Calculated properties

An O atom (bonded to 2 In, 1 Ga and 1 Zn; 2.94 Å from the defect) at an O vacancy holding one H (charge +1; as H on metal; the missing O was bonded to 1 Ga and 2 Zn; nearest metals Ga at 1.8 Å, Zn at 2.0 Å, Zn at 2.3 Å, Zn at 2.9 Å and Zn at 3.2 Å) in amorphous In-Ga-Zn-O (In:Ga:Zn = 5:1:3) was studied in LAK on r²SCAN geometries (remark: such values missed their lab check; a learned potential made the glass), where its ¹⁷O quadrupolar coupling constant C_Q equals 1.99 MHz. Within LAK on r²SCAN geometries, an O atom (bonded to 3 In; 3.04 Å from the defect) at an O vacancy (charge 0; the missing O was bonded to 1 In, 1 Ga and 1 Zn; nearest metals Ga at 1.5 Å, Zn at 1.6 Å, In at 2.1 Å, In at 3.2 Å and In at 3.4 Å) in amorphous In-Ga-Zn oxide (In:Ga:Zn = 4:2:3) (remark: such values missed their lab check; a learned potential made the glass) is found to have a ¹⁷O quadrupolar coupling constant C_Q of -3.35 MHz. An O atom (bonded to 2 In and 1 Zn at 1.91 to 2.26 Å) in amorphous In-Ga-Zn oxide (In:Ga:Zn = 1:1:2) (defect-free, quenched sample 1) was studied in LAK on r²SCAN geometries (remark: such values missed their lab check; a learned potential made the glass), where its ¹⁷O quadrupolar coupling constant C_Q equals 3.21 MHz. An O atom (bonded to 3 In and 1 Ga; 3.95 Å from the defect) at an O vacancy holding one H (charge -1; as H on metal; the missing O was bonded to 2 In and 2 Zn; nearest metals In at 1.3 Å, In at 1.7 Å, In at 2.8 Å, Zn at 3.8 Å and Ga at 3.8 Å) in amorphous In-Ga-Zn-O (In:Ga:Zn = 3:1:2) was studied in LAK on r²SCAN geometries (remark: such values missed their lab check; a learned potential made the glass; metals trap two of the electrons, and in HSE06 such forms are almost never as stable as charge +1), where its ¹⁷O quadrupolar coupling constant C_Q equals -2.01 MHz. Within DFT (r2SCAN), an O atom (bonded to 4 Zn; 2.90 Å from the defect) at an O vacancy holding two H (charge 0; as two H on metals; the missing O was bonded to 3 In and 1 Zn; nearest metals In at 2.1 Å, In at 2.3 Å, Zn at 2.3 Å, In at 2.4 Å and Zn at 2.9 Å) in amorphous form of InGaZnO4 (remark: such values missed their lab check; a learned potential made the glass; includes a lasting rearrangement of the glass) is found to have a ¹⁷O quadrupolar coupling constant C_Q of 2.89 MHz and an asymmetry parameter η of the electric field gradient tensor of 0.46. An O atom (bonded to 2 In and 1 Ga; 3.26 Å from the defect) at an O vacancy (charge +2; the missing O was bonded to 2 In and 1 Zn; nearest metals In at 2.2 Å, Zn at 2.4 Å, In at 2.4 Å, In at 3.1 Å and Zn at 3.2 Å) in amorphous In-Ga-Zn-O (In:Ga:Zn = 2:1:1) was studied in HSE06 on r²SCAN geometries (remark: such values missed their lab check; a learned potential made the glass), where its ¹⁷O quadrupolar coupling constant C_Q equals 5.77 MHz. Within HSE06 on r²SCAN geometries, an O atom (bonded to 1 In and 2 Ga at 1.86 to 2.23 Å) in amorphous In-Ga-Zn-O (In:Ga:Zn = 1:4:1) (sample 1, generated by quenching, no defect introduced) (remark: such values missed their lab check; a learned potential made the glass; the sign means little, as η is near 1) is found to have a ¹⁷O quadrupolar coupling constant C_Q of 2.30 MHz. An O atom (bonded to 2 In and 1 Ga; 2.42 Å from the defect) at interstitial H (charge -1; as H on metal; nearest metals In at 1.8 Å, Zn at 1.9 Å, Ga at 2.7 Å, In at 2.9 Å and In at 3.3 Å) in amorphous In-Ga-Zn-O (In:Ga:Zn = 3:1:1) was studied in HSE06 on r²SCAN geometries (remark: such values missed their lab check; a learned potential made the glass; usually not the lowest form at this charge), where its ¹⁷O quadrupolar coupling constant C_Q equals 5.63 MHz. Within DFT (r2SCAN), an O atom (bonded to 1 In, 1 Ga and 2 Zn; 3.44 Å from the defect) at an O vacancy (charge +2; the missing O was bonded to 2 Ga and 1 Zn; nearest metals Zn at 2.6 Å, Ga at 3.0 Å, Zn at 3.1 Å, Ga at 3.1 Å and In at 3.1 Å) in amorphous In-Ga-Zn-O (In:Ga:Zn = 1:1:4) (remark: such values missed their lab check; a learned potential made the glass; includes a lasting rearrangement of the glass) is found to have a ¹⁷O quadrupolar coupling constant C_Q of 3.75 MHz and an asymmetry parameter η of the electric field gradient tensor of 0.41. An O atom (bonded to 4 In; 2.91 Å from the defect) at interstitial H (charge -1; as a hydroxyl; nearest metals In at 2.6 Å, In at 2.6 Å, In at 2.6 Å, In at 2.8 Å and In at 3.1 Å) in a-In-Ga-O (cation ratio In:Ga = 3:1) was studied in LAK on r²SCAN geometries (remark: such values missed their lab check; a learned potential made the glass; it may ionize in a larger cell; metals trap two of the electrons, and in HSE06 such forms are almost never as stable as charge +1; includes a lasting rearrangement of the glass), where its ¹⁷O quadrupolar coupling constant C_Q equals 2.35 MHz. An O atom (bonded to 1 In and 2 Ga; 2.17 Å from the defect) at interstitial H (charge +1; as a hydroxyl; nearest metals Ga at 2.4 Å, Zn at 2.4 Å, Ga at 2.6 Å, In at 2.9 Å and Ga at 3.1 Å) in amorphous In-Ga-Zn-O (In:Ga:Zn = 1:3:6) was studied in DFT (r2SCAN) (remark: such values missed their lab check; a learned potential made the glass), where its ¹⁷O quadrupolar coupling constant C_Q equals 4.17 MHz and its asymmetry parameter η of the electric field gradient tensor equals 0.43. An O atom (bonded to 3 Ga at 1.83 to 1.87 Å) in amorphous In-Ga-Zn-O (In:Ga:Zn = 2:3:1) (sample 2, generated by quenching, no defect introduced) was studied in r²SCAN with semicore states (remark: such values missed their lab check; a learned potential made the glass), where its ¹⁷O quadrupolar coupling constant C_Q equals 6.44 MHz.